Computed values

With r2SCAN with HSE06 band edges, we obtain for the F_O defect in stillwellite-type LaSiBO5 in P31, #144 (position 3a, x/a = 0.55, y/b = 0.4, z/c = 0.67) (remark: further charges may be stable) an emission FWHM at 300 K for hole capture in charge state -1 of 0.86 eV. With r2SCAN with HSE06 band edges, we obtain for the Zr_i defect in Zr3O3N2 in Cmcm, #63 (remark: further charges may be stable) an emission FWHM at 300 K for hole capture in charge state +3 of 0.54 eV. With r2SCAN with HSE06 band edges, we obtain for the Sn_Na defect in NASICON NaSn2(PO4)3 in R-3c, #167 (remark: further charges may be stable) an emission FWHM at 300 K for electron capture in charge state +2 of 0.75 eV. With r2SCAN with HSE06 band edges, we obtain for Ti on Ta's site in wolframite-type GaTaO4 in P2/c (remark: further charges may be stable) an emission FWHM at 300 K for electron capture in charge state 0 of 0.70 eV.